First-principles data

According to binary-encounter-Bethe (BEB) theory on G0W0 levels//ωB97X-D3(BJ), gaseous TiCl(OH)2 (name: chlorodihydroxotitanium) (remark: not checked against measurements) has a total cross section for ionization by electron impact at 10 eV of 0.0737 Å², a total cross section for ionization by electron impact at 12 eV of 0.291 Å², a total cross section for ionization by electron impact at 15 eV of 1.80 Å², a total cross section for ionization by electron impact at 20 eV of 4.29 Å², a total cross section for ionization by electron impact at 30 eV of 7.67 Å² and a total cross section for ionization by electron impact at 50 eV of 10.5 Å².
According to binary-encounter-Bethe (BEB) theory on G0W0 levels//ωB97X-D3(BJ), gaseous GeMe(SiH3) (name: methyl(silyl)germanium) (remark: not checked against measurements) has a total cross section for ionization by electron impact at 10 eV of 0.539 Å², a total cross section for ionization by electron impact at 12 eV of 1.44 Å², a total cross section for ionization by electron impact at 15 eV of 3.29 Å², a total cross section for ionization by electron impact at 20 eV of 6.48 Å², a total cross section for ionization by electron impact at 30 eV of 10.3 Å² and a total cross section for ionization by electron impact at 50 eV of 12.5 Å².
At the binary-encounter-Bethe (BEB) theory on Hartree-Fock orbitals with an ωB97M-V threshold level, gaseous ReS3 (name: rhenium trisulfide) (remark: not checked against measurements; its ionization threshold is unsure) shows a total cross section for ionization by electron impact at 10 eV of 0.125 Å².
According to binary-encounter-Bethe (BEB) theory on Hartree-Fock orbitals with an ωB97M-V threshold, gaseous SbCl2(NHtBu) (name: (tert-butylamido)dichloroantimony) (remark: not checked against measurements) has a total cross section for ionization by electron impact at 10 eV of 0.140 Å², a total cross section for ionization by electron impact at 12 eV of 0.696 Å², a total cross section for ionization by electron impact at 15 eV of 2.78 Å², a total cross section for ionization by electron impact at 20 eV of 7.91 Å², a total cross section for ionization by electron impact at 30 eV of 15.3 Å² and a total cross section for ionization by electron impact at 50 eV of 21.3 Å².
At the binary-encounter-Bethe (BEB) theory on Hartree-Fock orbitals with an ωB97M-V threshold level, gaseous RhMe3 (name: trimethylrhodium) (remark: not checked against measurements) shows a total cross section for ionization by electron impact at 10 eV of 0.296 Å².